Simulation summary

gaseous TiC10H27N3Si in the saturated vapor over solid Ti2(C6H15NSi)2(NMe2)4 (C6H15NSi has SMILES CC(C)(C)[Si](C)(C)[N-2]), molecular crystal, space group P21/c, 2 formula units per primitive cell; r2SCAN+rVV10//rev-vdW-DF2 (remark: the same calculation in rev-vdW-DF2 missed its lab check on differences between like compounds; melting and decomposition are ignored); gas-phase mole fraction at the 1 Torr saturation temperature 7.4e-18
gaseous InC4H12Sb in the saturated vapor over solid In3(C2H6Sb)3(Me)6 (C2H6Sb has SMILES [CH3][Sb-][CH3]), molecular crystal, space group P21/c, 4 formula units per primitive cell; PBE0-D4//rev-vdW-DF2 (remark: the same calculation in rev-vdW-DF2 missed its lab check on differences between like compounds; melting and decomposition are ignored; this method overstates metal-organics' vapor pressures, on average over tenfold; a very soft mode may overstate the entropy and pressure); gas-phase mole fraction at the 1 Torr saturation temperature 8.1e-06
gaseous Al3(OMe)3Cl6 in the saturated vapor over solid Al3(OMe)3Cl6, molecular crystal, space group P21/c, 4 formula units per primitive cell; r2SCAN+rVV10//rev-vdW-DF2 (remark: the same calculation in rev-vdW-DF2 missed its lab check on differences between like compounds; melting and decomposition are ignored); gas-phase mole fraction at the 1 Torr saturation temperature 1
gaseous Bi2I6 in the saturated vapor over solid BiI3, layered structure, space group R-3, 2 formula units per primitive cell; rev-vdW-DF2 (remark: this method missed its lab check on differences between like compounds; melting and decomposition are ignored; this functional's sublimation energies depend on the pseudopotentials); gas-phase mole fraction at the 1 Torr saturation temperature 1.1e-05